DFT results

When HfNbCGe (P-3m1) (+1.2% equibiaxial strain in (11-20)) is calculated with PBEsol+DMFT, the maximum dynamically screened moment of a d shell in the paramagnetic state is 0.103 Bohr magnetons, the largest equal-time local magnetic moment of any d shell is 1.692 Bohr magnetons and the quasiparticle mass enhancement is 1.037.

When HfCr$_{2}$C$_{2}$ (R-3m) (keeping the HfW$_{2}$C$_{2}$ lattice) is calculated with PBEsol+DMFT, the maximum dynamically screened moment of a d shell in the paramagnetic state is 1.341 Bohr magnetons, the largest equal-time local magnetic moment of any d shell is 2.368 Bohr magnetons and the quasiparticle mass enhancement is 2.692.

We ran PBEsol+DMFT on TiSnPt$_{3}$Se$_{10}$ (P3m1) and found that its maximum dynamically screened moment of a d shell in the paramagnetic state is 0.104 Bohr magnetons, its largest equal-time local magnetic moment of any d shell is 1.453 Bohr magnetons and its quasiparticle mass enhancement is 1.077.

When FeS$_{2}$I (C2/m) (under biaxial strain of +4.5% in the (001) plane, other dimensions fixed) is calculated with PBEsol+DMFT, the maximum dynamically screened moment of a d shell in the paramagnetic state is 0.875 Bohr magnetons, the largest equal-time local magnetic moment of any d shell is 1.785 Bohr magnetons and the quasiparticle mass enhancement is 1.882.

When tetrapalladium sulfide (P-42$_{1}$c) is calculated with PBEsol+DMFT, the maximum dynamically screened moment of a d shell in the paramagnetic state is 0.031 Bohr magnetons, the largest equal-time local magnetic moment of any d shell is 0.711 Bohr magnetons and the quasiparticle mass enhancement is 1.084.

When CoRhAl (F-43m) is calculated with PBEsol+DMFT, the maximum dynamically screened moment of a d shell in the paramagnetic state is 1.650 Bohr magnetons, the largest equal-time local magnetic moment of any d shell is 1.911 Bohr magnetons and the quasiparticle mass enhancement is 5.944.

When Mn$_{7}$Co (R-3m) is calculated with PBEsol+DMFT, the maximum dynamically screened moment of a d shell in the paramagnetic state is 1.917 Bohr magnetons, the largest equal-time local magnetic moment of any d shell is 2.665 Bohr magnetons and the quasiparticle mass enhancement is 3.111.

We ran PBEsol+DMFT on InSnCrF$_{6}$ (P3) and found that its maximum dynamically screened moment of a d shell in the paramagnetic state is 2.957 Bohr magnetons and its largest equal-time local magnetic moment of any d shell is 3.038 Bohr magnetons.

We ran PBEsol+DMFT on Co$_{3}$P$_{2}$O$_{8}$ (P-1) and found that its maximum dynamically screened moment of a d shell in the paramagnetic state is 2.903 Bohr magnetons and its largest equal-time local magnetic moment of any d shell is 2.924 Bohr magnetons.

When Ni$_{7}$Si (Fm-3m) is calculated with PBEsol+DMFT, the maximum dynamically screened moment of a d shell in the paramagnetic state is 0.260 Bohr magnetons, the largest equal-time local magnetic moment of any d shell is 1.042 Bohr magnetons and the quasiparticle mass enhancement is 1.840.

When orthorhombic MnAl$_{6}$ is calculated with PBEsol+DMFT, the maximum dynamically screened moment of a d shell in the paramagnetic state is 0.244 Bohr magnetons, the largest equal-time local magnetic moment of any d shell is 1.890 Bohr magnetons and the quasiparticle mass enhancement is 1.213.

When Ti$_{3}$MoCo$_{2}$Si$_{2}$Ge (Ima2) is calculated with PBEsol+DMFT, the maximum dynamically screened moment of a d shell in the paramagnetic state is 0.198 Bohr magnetons, the largest equal-time local magnetic moment of any d shell is 1.710 Bohr magnetons and the quasiparticle mass enhancement is 1.296.

When TaCo$_{2}$Al$_{5}$ (I4/mmm) is calculated with PBEsol+DMFT, the maximum dynamically screened moment of a d shell in the paramagnetic state is 0.078 Bohr magnetons, the largest equal-time local magnetic moment of any d shell is 1.302 Bohr magnetons and the quasiparticle mass enhancement is 1.283.

We ran PBEsol+DMFT on Zr$_{3}$Ti$_{3}$Sn$_{2}$Pb (P-62m) and found that its maximum dynamically screened moment of a d shell in the paramagnetic state is 0.209 Bohr magnetons, its largest equal-time local magnetic moment of any d shell is 1.678 Bohr magnetons and its quasiparticle mass enhancement is 1.166.

We ran PBEsol+DMFT on Ta$_{7}$Mo (P4/mmm) and found that its maximum dynamically screened moment of a d shell in the paramagnetic state is 0.047 Bohr magnetons, its largest equal-time local magnetic moment of any d shell is 1.742 Bohr magnetons and its quasiparticle mass enhancement is 1.012.

When CoPd$_{2}$AuIn$_{2}$ (P-4m2) is calculated with PBEsol+DMFT, the maximum dynamically screened moment of a d shell in the paramagnetic state is 1.745 Bohr magnetons and the largest equal-time local magnetic moment of any d shell is 1.906 Bohr magnetons.

When ordered Hf$_{1.5}$Ti$_{0.5}$N (Amm2) (+0.5% equibiaxial strain in (001)) is calculated with PBEsol+DMFT, the maximum dynamically screened moment of a d shell in the paramagnetic state is 0.091 Bohr magnetons, the largest equal-time local magnetic moment of any d shell is 1.504 Bohr magnetons and the quasiparticle mass enhancement is 1.055.

When YTiGe (I4/mmm) is calculated with PBEsol+DMFT, the maximum dynamically screened moment of a d shell in the paramagnetic state is 0.541 Bohr magnetons, the largest equal-time local magnetic moment of any d shell is 1.701 Bohr magnetons and the quasiparticle mass enhancement is 1.291.

When Mg6MnAs2 (P-62m) (-1.5% uniaxial strain along [0001]) is calculated with PBEsol+DMFT, the maximum dynamically screened moment of a d shell in the paramagnetic state is 3.109 Bohr magnetons and the largest equal-time local magnetic moment of any d shell is 3.235 Bohr magnetons.

We ran PBEsol+DMFT on molybdenum diphosphide (Pa-3) and found that its maximum dynamically screened moment of a d shell in the paramagnetic state is 2.011 Bohr magnetons and its largest equal-time local magnetic moment of any d shell is 2.553 Bohr magnetons.

When Hf2SnV2Se10 (P-3m1) is calculated with PBEsol+DMFT, the maximum dynamically screened moment of a d shell in the paramagnetic state is 1.273 Bohr magnetons, the largest equal-time local magnetic moment of any d shell is 2.095 Bohr magnetons and the quasiparticle mass enhancement is 2.197.

We ran PBEsol+DMFT on Cs$_{2}$RbFeF$_{6}$ (I4/m) and found that its maximum dynamically screened moment of a d shell in the paramagnetic state is 4.808 Bohr magnetons and its largest equal-time local magnetic moment of any d shell is 4.826 Bohr magnetons.

We ran PBEsol+DMFT on MnPdNiGa (I-4m2) (+2% biaxial strain in the (001) plane) and found that its maximum dynamically screened moment of a d shell in the paramagnetic state is 3.646 Bohr magnetons and its largest equal-time local magnetic moment of any d shell is 3.777 Bohr magnetons.

When Pd2Au3NiIn3 (P-62m) (at 5 GPa) is calculated with PBEsol+DMFT, the maximum dynamically screened moment of a d shell in the paramagnetic state is 0.210 Bohr magnetons, the largest equal-time local magnetic moment of any d shell is 0.983 Bohr magnetons and the quasiparticle mass enhancement is 1.364.